Calculated properties

We ran RPBE//r2SCAN+rVV10 on the reaction N-AlMeCl* + H → N-AlMe* + HCl (ligand's removal by a hydrogen atom; following N-H* + AlMe2Cl → N-AlMeCl* + CH4; the grafted Al is bonded to one N and one NH2 of the surface) on AlN(10-10) with NH₂ and H coadsorbed on all surface Al and N sites, respectively (one per site) (0.93 nm² cell) (remark: not checked against measurements; includes a rearrangement after desorption) and found that its ΔE for desorption of the volatile product is -0.66 eV.
When an O atom (bonded to 2 Ga and 1 Zn; 3.59 Å from the defect) at an O vacancy (charge 0; the missing O was bonded to 1 Ga and 3 Zn; nearest metals Zn at 1.2 Å, Ga at 1.4 Å, Zn at 3.0 Å, Zn at 3.2 Å and Ga at 3.2 Å) in amorphous oxide with a metal composition of In:Ga:Zn = 1:3:2 is calculated with r²SCAN (remark: such values missed their lab check; a learned potential made the glass; includes a lasting rearrangement of the glass), the C_Q (e²qQ/h) of ¹⁷O is 5.23 MHz and the quadrupolar asymmetry parameter ηQ is 0.62.
We ran r2SCAN ΔSCF on r2SCAN+rVV10 geometries on an N atom (in C12H33N4Ti; bonded to 2 C and Ti; N-C 1.45 to 1.46 Å, N-Ti 1.90 Å; one of 2 alike) of reacted Ti(NEtMe)4 (turned into C12H33N4Ti (with H from the slab, on O)) on α-cristobalite SiO2(101) with 4.9 single silanols per nm² (coverage 0.61 per nm²) (remark: not checked against measurements; other products may be lower) and found that its core-level N 1s binding-energy shift (relative to N bonded to 2 C and Ti in gaseous Ti(NEtMe)4) is 0.30 eV.
We ran r2SCAN+rVV10 with HSE06 band edges on Ga replacing Sb in orthorhombic Sb₂S₃ (on the 4c site with 5 S neighbours at a mean 2.70 Å) (remark: a lower state may be missing; such peaks were too low in GaN) and found that its free-to-bound emission peak (radiative hole capture, initial q = -2) is 0.67 eV.
We ran HSE on Ca on Zn's site in MgZnO2 in Pmc21 (an ordered alloy) (remark: this charge state isn't settled) and found that its d_min(Ca–O), q = 0 is 2.17 Å and its calcium displacement from the lattice site in the 0 charge state is 0.08 Å.
When Be replacing Ga complexed with a missing N atom in wurtzite GaN (net spin 1 μB at charge +1 and 0 μB at charge 0) is calculated with DD-r2SCAN (remark: one charge is never the lowest (negative U); such values missed their lab check), the vertical PL energy, conduction band electron captured by the defect at q = +1 is 1.51 eV, the Franck-Condon photoionization energy for electron release from charge 0 is 3.43 eV, the vertical photoluminescence energy for hole capture at charge 0 is 0.26 eV and the E_opt (vertical), hole photoionization to the valence band from charge +1 is 2.18 eV.
We ran r2SCAN+rVV10 with HSE06 band edges on Zn replacing Sb in BiSbTe₃ in P2/m (an ordered alloy) (remark: this method missed its lab check) and found that its most positive thermodynamically stable charge state is 0.00 e and its q_min (lowest stable charge state) is -1 e.
When the ligand transfer F* + SiHCl(CH3)2 → H* + SiFCl(CH3)2, which hands H to a top Mg atom (originally bonded to 5 F) on MgF₂ (110) (1.58 nm² cell) is calculated with ωB97M-V//r2SCAN+rVV10 (remark: not checked against measurements; the ligand ends on another atom), the reaction energy from the separated reactants to the separated products is 0.92 eV and the desorption energy of the gaseous reaction product is 0.38 eV.
We ran HSE on Sn replacing Ga complexed with a missing In atom in InGaZnO₄ in P2/m (with its cations ordered, on the In site with 6 O neighbours at a mean 2.19 Å, net spin 2 μB at charge 0 and 1 μB at charge -1) (remark: one charge is never the lowest (negative U); the same atoms are lower as another defect; such energies were too low in their lab check) and found that its vertical PL energy, conduction band electron captured by the defect at q = 0 is 0.81 eV, its Franck-Condon photoionization energy for electron release from charge -1 is 2.96 eV, its vertical photoluminescence energy for hole capture at charge -1 is 0.05 eV and its E_opt (vertical), hole photoionization to the valence band from charge 0 is 2.21 eV.
We ran r²SCAN on Be replacing B complexed with C replacing B in cubic BN (charge 0, atom: C with 4 N at 1.46 to 1.52 Å, part of the defect) and found that its C Bader charge q (ground state) is 1.18 e.
When an I atom (bonded to 3 Mo of the surface) of reacted TiI4 (split into I3Ti (on Mo) and I (on Mo)) on clean Mo(110) (coverage 0.89 per nm²) is calculated with PBEsol ΔSCF on r2SCAN+rVV10 geometries (remark: its lab check passed, but had no case like this; other products may be lower), the BE(I 3d5/2) relative to the Fermi edge with single-line experimental calibration is 620.22 eV.
We ran r2SCAN+rVV10 on the etch step *RuF2 + *F → RuF3(g) (the Ru is an adatom, and takes F from the terrace) on F-covered RuAl(110) (1.0 F/nm² on the terrace) (1.00 nm² cell) (remark: not checked against measurements; r2SCAN+rVV10's magnetism here may be an artefact) and found that its reaction energy to the adsorbed products, before desorption is 0.82 eV and its reaction energy to the adsorbed product in its lowest form found is 0.21 eV.
We ran DD-r2SCAN on Li replacing Al in alpha-Al₂O₃ (net spin 1 μB at charge +1 and 0 μB at charge 0) (remark: such barriers missed their lab check, and real ones can be far lower) and found that its activation barrier for capture of a hole at charge 0, Marcus model is 0.01 eV.
We ran rev-vdW-DF2 on one magnesium atom adsorbed on the bare (001) face of β-phase Mo₂N and found that its minimum adatom–N distance at the TS of the lowest-barrier hop is 2.71 Å, its height h at the TS of the most favorable hop, above the top atom of the clean surface is 2.07 Å, its Bader charge at the transition state of the lowest-barrier hop is 0.69 e and its abs(ms) of the adatom from Hirshfeld partitioning, saddle point of the lowest-barrier hop is 0.00 μB.
We ran PBEsol ΔSCF on r2SCAN+rVV10 geometries on a surface Zn atom (bonded to 3 O, and to I of the adsorbate; 0.1 Å below the adsorbate-free surface's top heavy atom; one of 2 alike) beside reacted SiH2I2 (split into H2ISi (on O and Zn) and I (on Zn)) on clean (10-10) surface of wurtzite ZnO (coverage 0.75 per nm²) (remark: its lab check passed, but had no case like this; its calibration, in a metal, may not carry over; other products may be lower) and found that its Zn 2p3/2 core-level binding energy (CLBE, from the surface's pre-adsorption vacuum level, aligned to one measured peak) is 1026.75 eV.
When a surface Ga atom (bonded to 4 O, and to C of the adsorbate; 0.3 Å above the adsorbate-free surface's top heavy atom) beside reacted hexafluorobutadiene (split into F (on Ga) and C4F5 (on Ga and O)) on bare (010) β-Ga₂O₃ (coverage 0.73 per nm²) is calculated with r2SCAN ΔSCF on r2SCAN+rVV10 geometries (remark: its lab check passed, but had no case like this; the surface is metastable, as it has a lower form; its calibration, in a metal, may not carry over; other products may be lower), the Ga 2p3/2 core-level binding energy (CLBE, from the surface's pre-adsorption vacuum level, aligned to one measured peak) is 1123.52 eV.
We ran GGA-PBEsol on the band of the Si-Cl stretch of Cl bonded to Hf and Si (mixed with the symmetric Si-Cl stretch of Cl bonded to Si; skeletal bend at Si bonded to three Cl and O; one mode per cell) at the reacting site after the step SiCl4 → SiCl3* + Cl* on bare monoclinic HfO2(-111) (1.3 nm² cell) (remark: the product may have lower forms) and found that its mean length of the bonds involved in the stretch is 2.087 Å.
We ran LAK on r2SCAN geometries on an O atom (bonded to 2 In, 1 Ga and 1 Zn; 3.21 Å from the defect) at an O vacancy with one H 2.3 Å away (charge -1; as H on metal; the missing O was bonded to 2 In and 1 Zn; the metals nearest to the vacant site are In at 1.6 Å, In at 1.8 Å, Zn at 2.3 Å, Zn at 2.8 Å and Zn at 3.3 Å) in amorphous oxide with a metal composition of In:Ga:Zn = 2:1:2 (remark: such values missed their lab check; a learned potential made the glass; metals trap two of the electrons, and in HSE06 such forms are almost never as stable as charge +1) and found that its C_Q (e²qQ/h) of ¹⁷O is 2.79 MHz.
When subsurface interstitial B in stepped Rh(211) (1.4 B atoms/nm², most stable site up to 2.15 Å deep) is calculated with r2SCAN+rVV10 on rescaled rev-vdW-DF2 geometries (remark: the same calculation in rev-vdW-DF2 missed its lab check on pure metals; the slab may have a lower magnetic state), the absorption energy of B relative to BH₃(g) − 3/2 H₂(g) (negative = exothermic) is -1.61 eV and the energy relative to the B adatom is 0.62 eV.
When an individual phosphorus atom on otherwise adsorbate-free NiSi(010) (Pnma indexing, smallest lattice constant b) is calculated with RPBE (remark: not checked against measurements; probably depends on the cell's size; the thin slab distorts; the surface is metastable, as it has a lower form), the E_ads (vs. isolated atom, negative = bound) is -4.170 eV.
When 2H-MoSe2 (P63/mmc) with S on 2.08% of the Se sites (6.7×10²⁰ cm⁻³) (bulk layered crystal, periodic array of neutral dopants, at the undoped r2SCAN+rVV10 lattice, no spin-orbit coupling) is calculated with HSE06 on r2SCAN+rVV10 geometries (remark: not checked against measurements), the conduction valley energy at k = K + 0.25(H − K) relative to the CBM in the undoped host is 0.170 eV, the change in the conduction valley energy at 0.25 of the K→H path relative to the band edge due to doping is -0.018 eV, the undoped-host depth of the valence-band extremum at K below the valence-band edge is 0.272 eV and the shift on doping of the K hole-valley depth below the valence band maximum is 0.012 eV.
When cubic rocksalt (B1) ZnO with 4.17% cobalt substitution on the cation sublattice (stress-free, one quasi-random Zn46Co2O48 cell) is calculated with r2SCAN+rVV10, the V/N_cation is 19.23 Å3 and the M_tot per cell (spin only, FM start) is 6 μB.
We ran HSE06 on r2SCAN geometries on a Ga atom (bonded to 4 O; 3.94 Å from the defect) at interstitial H (charge -1; as a hydroxyl; nearest metals Ga at 2.4 Å, Ga at 2.5 Å, In at 2.6 Å, In at 2.7 Å and Zn at 3.2 Å) in amorphous oxide with a metal composition of In:Ga:Zn = 3:1:2 (remark: such values missed their lab check; a learned potential made the glass; it may ionize in a larger cell; metals trap two of the electrons, and in HSE06 such forms are almost never as stable as charge +1) and found that its C_Q (e²qQ/h) of ⁷¹Ga is -16.5 MHz.
When the gas-phase addition WO2Cl2 + SiCl(CH3)3 → WO(Si(CH3)3(O))Cl3 is calculated with ωB97X-D3(BJ), the Si–Cl distance in the product (broken bond) is 4.91 Å, the MBO(Si···Cl) for the cleaved bond in the product is 0.00, the r_W–Cl (new bond, product geometry) is 2.30 Å, the Mayer bond order of the new W-Cl bond in the product is 1.09, the r_Si–O (new bond, product geometry) is 1.70 Å and the Mayer bond order of the new Si-O bond in the product is 0.88.